We ran derived from the RPA on a second structure type (on r2SCAN's orbitals) on NaCaSb (P-62m) and found that its absolute RPA energy difference relative to the ZrBeSi-type structure is 7 meV/atom.